Computed values

CoWP [Pnma, No. 62] by r2SCAN => lattice constant a 5.759 Å, b lattice parameter 3.729 Å, c 6.684 Å